Computed values

| formula | space group | system | functional | remark | substitution energy E_sub [eV] |
|---|---|---|---|---|---|
| ordered Ga1.5Al0.5O3 | Cm | In_Ga (site 3 of 3), 1 in 9 | PBEsol | - | 1.64 |
| ordered In0.5Ga0.5N | R3m | Se_N (next to 1 Ga and 3 In), 1 in 14 | PBE | - | 1.54 |
| ordered Sn0.125Ge0.625Si0.25 | P3m1 | As_Sn, 1 in 4 | PBE | - | 0.02 |
| SrCd | Pm-3m | Ba substituting for Sr, 1 in 16 | optB88-vdW | doubtful: it includes the strain energy of another functional's geometry | -0.03 |
| Mg1 N2 Zr1 | R-3m | Al_Mg, 1 in 7 | PBEsol | - | 0.23 |
| HfTiSi3Ge | Cm | Mo substituting for Ti (site 1 of 2), 1 in 4 | r2SCAN | - | 1.65 |
| I1 Na1 | Fm-3m | Li_Na, 1 in 16 | LDA | doubtful: it includes the strain energy of another functional's geometry | 0.13 |
| Pt1 S2 Se2 Ti1 | P-3m1 | Fe_Pt, 1 in 4 | PET-OMat-S (machine-learned potential) | doubtful: it includes the strain energy of another functional's geometry | 0.48 |
| In1 S1 | Pnnm | Sn_In, 1 in 16 | AM05 | doubtful: it includes the strain energy of another functional's geometry | 0.67 |
| β-Si3N4 | - | Ga_Si, 1 in 12 | SevenNet-l3i5 (machine-learned potential) | - | 3.42 |
| Cu2 Ga1 O4 Sc1 | P-3m1 | Cd_Ga, 1 in 4 | RPBE | doubtful: it includes the strain energy of another functional's geometry | 2.13 |
| wurtzite BP | P6_3mc | Si_P, 1 in 18 | PET-OMat-S+D3(BJ) (machine-learned potential) | - | 1.60 |
| orthorhombic GeS | Pnma | Te substituting for S, 1 in 16 | rev-vdW-DF2 | - | 0.97 |
| Al6 Re1 | Cmcm | Ga_Al (site 2 of 3), 1 in 24 | PBE | - | 0.13 |
| ordered Mg0.5Zn0.5O | R-3m | Cl_O, 1 in 14 | PBE | doubtful: it includes the strain energy of another functional's geometry | 4.70 |
| Co2 Ta1 | Fd-3m | Ni_Co, 1 in 16 | PBEsol | - | 0.00 |
| ordered Si0.5Ge0.5 | P1 | P_Ge (site 6 of 6), 1 in 24 | PBEsol | doubtful: it includes the strain energy of another functional's geometry | 0.18 |
| C | Fd-3m | Si substituting for C, 1 in 54 | PBEsol+D3(BJ) | doubtful: it includes the strain energy of another functional's geometry | 4.35 |
| Cr1 Ta1 V4 | F-43m | Zr_Ta, 1 in 4 | r2SCAN | - | 0.89 |
| O8 Si3 Ti1 | Immm | N_O (site 2 of 3), 1 in 24 | SevenNet-l3i5+D3(BJ) (machine-learned potential) | - | 4.77 |
| ordered Ge0.625Si0.375 | P3m1 | Al_Ge (site 2 of 5), 1 in 20 | MACE-MPA-0 (machine-learned potential) | - | 0.30 |
| Cs1 O2 | I4/mmm | F_O, under -2% of biaxial strain in the (001) plane, 1 in 16 | BLYP | doubtful: it includes the strain energy of another functional's geometry | -0.95 |
| C2 Si1 Ti1 | P3m1 | In_Ti (site 2 of 3), 1 in 9 | PBE | doubtful: it includes the strain energy of another functional's geometry | 3.41 |
| Al2 Ga1 In1 Sb4 | Amm2 | Cd_Ga, 1 in 4 | PBEsol | - | 0.46 |